Calculated properties

[PET-OMAD-S (machine-learned potential)] YSc2As3 [I4/mmm, no. 139]: lowest Γ-point phonon frequency excluding acoustic modes (imaginary reported as negative) = 82.14 1/cm
[DFT-PBEsol] HfRh2Al5 [Cm]: atomic volume = 15.5 Å³ per atom